First-principles data

[rev-vdW-DF2+SOC] BaSrNi2O6 in Fm-3m (remark: doubtful: it includes the strain energy of another functional's geometry): energy of mixing from SrNiO3 and BaNiO3 in the Pm-3m structure = 5.746 meV/atom